First-principles data

(211) surface of antipolar orthorhombic (Pbca) ZrO2, long axis a, with water at a chemical potential of -1.0 eV from a free molecule's energy at 0 K, lowest termination found / r²SCAN+rVV10 (remark: this method missed its lab check) / surface energy: 1.13 J/m²